| crystal | symmetry | system | method | a_iso(¹⁷O) [MHz] | axial component of the ¹⁷O hyperfine tensor, (A∥ − A_iso)/2 [MHz] | local spin population from Voronoi analysis [electrons] |
|---|---|---|---|---|---|---|
| ZrSiO4 | I41/amd | N on O's site next to P on Si's site, charge +1, spin 1/2, about Cs symmetry, nucleus: O with 1 Si at 1.63 Å and 2 Zr at 2.12 to 2.32 Å, 2.82 Å from the atom with the most spin, mean of 2 alike | DD-PBE0 on HSE06 geometries | -7.07 | -4.00 | 0.022 |